Ca2GaNbO6 (C2/m); r2SCAN; Bader volume averaged over Ca sites 11.7 Å3; Bader volume averaged over Ga sites 6.8 Å3; Bader volume averaged over Nb sites 8.7 Å3; Bader volume averaged over O sites 12.8 Å3
MgCuSi (P4/nmm); r2SCAN; Bader volume averaged over Mg sites 6.2 Å3; Bader volume averaged over Cu sites 14.6 Å3; Bader volume averaged over Si sites 26.2 Å3
UOI3 (C2/m); r2SCAN+rVV10; Bader volume averaged over U sites 18.1 Å3; Bader volume averaged over O sites 12.6 Å3; Bader volume averaged over I sites 46.2 Å3
Sc5AgAl4 (P4/mmm); r2SCAN; Bader volume averaged over Sc sites 12.5 Å3; Bader volume averaged over Ag sites 26.9 Å3; Bader volume averaged over Al sites 26.1 Å3
Sc5Pt4Au (P4/mmm); r2SCAN; Bader volume averaged over Sc sites 10.2 Å3; Bader volume averaged over Pt sites 25.6 Å3; Bader volume averaged over Au sites 26.7 Å3
SrAu11Sn (C2/m); r2SCAN; Bader volume averaged over Sr sites 18.4 Å3; Bader volume averaged over Au sites 20.2 Å3; Bader volume averaged over Sn sites 17.1 Å3
Ca3Au5 (P-62m); r2SCAN; Bader volume averaged over Ca sites 13.4 Å3; Bader volume averaged over Au sites 28.4 Å3
Sr2MgPt2In3 (Cm); r2SCAN; Bader volume averaged over Sr sites 19.9 Å3; Bader volume averaged over Mg sites 9.2 Å3; Bader volume averaged over Pt sites 32.1 Å3; Bader volume averaged over In sites 27.7 Å3
V2CuAl (P21/m); r2SCAN; Bader volume averaged over V sites 12.4 Å3; Bader volume averaged over Cu sites 17.0 Å3; Bader volume averaged over Al sites 10.8 Å3
MgTa6C3S6 (C2/m); r2SCAN; Bader volume averaged over Mg sites 5.6 Å3; Bader volume averaged over Ta sites 11.6 Å3; Bader volume averaged over C sites 11.8 Å3; Bader volume averaged over S sites 24.0 Å3
Cs3K3HgF8 (R-3m); r2SCAN; Bader volume averaged over Cs sites 34.0 Å3; Bader volume averaged over K sites 20.1 Å3; Bader volume averaged over Hg sites 18.9 Å3; Bader volume averaged over F sites 17.3 Å3
Y5AgAl4 (P4/mmm); r2SCAN; Bader volume averaged over Y sites 17.6 Å3; Bader volume averaged over Ag sites 29.6 Å3; Bader volume averaged over Al sites 29.4 Å3
Hf5Zr5Sn6 (Amm2); r2SCAN; Bader volume averaged over Hf sites 17.4 Å3; Bader volume averaged over Zr sites 19.2 Å3; Bader volume averaged over Sn sites 28.9 Å3
TiTaTe4 (C2/m); r2SCAN+rVV10; Bader volume averaged over Ti sites 11.0 Å3; Bader volume averaged over Ta sites 15.8 Å3; Bader volume averaged over Te sites 34.5 Å3
HoAu (Cmcm); r2SCAN; Bader volume averaged over Ho sites 16.8 Å3; Bader volume averaged over Au sites 29.5 Å3
C14H11KO4 (C2/c); r2SCAN+rVV10; Bader volume averaged over K sites 20.2 Å3; Bader volume averaged over H sites 5.9 Å3; Bader volume averaged over C sites 10.0 Å3; Bader volume averaged over O sites 17.5 Å3
Ag3WO3F3 (R3); r2SCAN; Bader volume averaged over Ag sites 18.6 Å3; Bader volume averaged over W sites 8.9 Å3; Bader volume averaged over O sites 13.0 Å3; Bader volume averaged over F sites 12.2 Å3
La2MnFeO6 (C2/m); r2SCAN+U; Bader volume averaged over La sites 17.7 Å3; Bader volume averaged over Mn sites 7.6 Å3; Bader volume averaged over Fe sites 7.2 Å3; Bader volume averaged over O sites 12.0 Å3
La2RhAgC (P4/mmm); r2SCAN; Bader volume averaged over La sites 22.8 Å3; Bader volume averaged over Rh sites 24.2 Å3; Bader volume averaged over Ag sites 29.8 Å3; Bader volume averaged over C sites 12.7 Å3
Cu2RuCl6 (R-3); r2SCAN+rVV10; Bader volume averaged over Cu sites 14.0 Å3; Bader volume averaged over Ru sites 12.9 Å3; Bader volume averaged over Cl sites 24.0 Å3
Sr2Au3Al4Sb (P-4m2); r2SCAN; Bader volume averaged over Sr sites 19.1 Å3; Bader volume averaged over Au sites 35.5 Å3; Bader volume averaged over Al sites 11.1 Å3; Bader volume averaged over Sb sites 32.4 Å3
Y2Pd4P3 (I-4m2); r2SCAN; Bader volume averaged over Y sites 15.1 Å3; Bader volume averaged over Pd sites 19.1 Å3; Bader volume averaged over P sites 17.3 Å3
Tb2Ir3Ge5 (Ibam); r2SCAN; Bader volume averaged over Tb sites 16.7 Å3; Bader volume averaged over Ir sites 22.0 Å3; Bader volume averaged over Ge sites 16.0 Å3
C8H4B2S6 (P21/c); r2SCAN+rVV10; Bader volume averaged over C sites 11.4 Å3; Bader volume averaged over H sites 6.2 Å3; Bader volume averaged over B sites 7.2 Å3; Bader volume averaged over S sites 27.3 Å3